DFT results

HSE06@PBE gives In2AlP2Sb (space group I-4m2) (on the lattice of Ga2AlP2Sb) a computed E$_g$ of 1.40 eV.
GW (G0W0@PBEsol) predicts that w-BN has a computed E$_g$ of 6.74 eV. Measurements on BN (phase not stated) find a band gap of 6.4 eV (300 K, indirect).
rSCAN gives Ga$_4$Sb$_3$N (space group P-43m, cubic) a computed E$_g$ of 0.00 eV.
GW (G0W0@PBE) gives rocksalt MgO (6 GPa) a computed E$_g$ of 7.60 eV. Experimentally, MgO (Fm-3m) at ambient pressure has a band gap of 8.0 eV (probably optical gap).
HSE06@PBE gives 2H-SiC (space group P63mc) a computed E$_g$ of 3.20 eV. Experiment gives SiC (P63mc) a band gap of 3.3 eV (2H).
LDA predicts that xenotime YPO4 (space group I41/amd) has a computed E$_g$ of 5.90 eV. In experiments on it, the band gap is 8.1 eV.
r²SCAN predicts that CaCl$_2$ (space group Fm-3m, cubic) (lattice parameters set to SrCl$_2$ values) has a computed E$_g$ of 5.43 eV. Experimentally, unstrained CaCl2 (Pnnm) has a band gap of 10.5 eV (single crystal, XPS and quantum yield).
PBEsol gives zincblende BP (space group F-43m, cubic) (-1% axial strain in the [110] direction) a computed E$_g$ of 0.99 eV. Experimentally, unstrained BP (zinc blende, F-43m) has a band gap of 2.0 eV.
PBE0@PBE gives GaAl3As4 (space group P-4m2) a computed E$_g$ of 2.69 eV. In the lab, Ga0.25Al0.75As (alloy, F-43m) shows a band gap of 2.0 eV (300 K, indirect, Schottky barrier photoresponse).
PW91 gives ZnGa2O4 (space group Fd-3m) (on the lattice of ZnAl2O4) a computed E$_g$ of 3.27 eV.
optB88-vdW predicts that Al$_4$P$_3$Sb (space group R3m, rhombohedral) (lattice parameters set to Al$_4$P$_3$As values) (remark: doubtful: the gap is so narrow that the bands may be crossed or inverted) has a computed E$_g$ of 0.04 eV.
GW (G0W0@PBE) predicts that NaCl-type MgSe has a computed E$_g$ of 3.03 eV. In experiments on MgSe (zinc blende, F-43m), the band gap is 4.05 eV (300 K).